Computed values

Within r2SCAN+rVV10, a freestanding ZrO2 membrane with (100) faces and 6 cation layers, derived from the polar oIII polymorph (Pca2_1) (Ps ∥ c, clean 1×2 surface supercell, 1 Nb_Zr and 1 N_O per 51 Å² cell, placed in the surface cation layer) (remark: not checked against measurements) is found to have an E_sol, Nb from monoclinic NbON, monoclinic ZrO2 given off of -0.168 eV per Nb and a change in vacuum-level offset upon doping (face nearer the dopants minus far face) of -0.21 eV.